Task: estimate the HSE06 result for lithium in an interstitial position in low quartz (silicon dioxide) (remark: the host may rearrange around Li_i(-1)).
Answer: (−1/+1) defect level above the top of the valence band 6.76 eV and (−1/+1) defect level below the bottom of the conduction band 1.02 eV

Q: What does HSE06 give for lithium at the zinc position in stannite Cu₂ZnSiTe₄?
A: The (−1/0) defect level above the top of the valence band is 0.04 eV and the (−1/0) defect level below the bottom of the conduction band is 1.10 eV.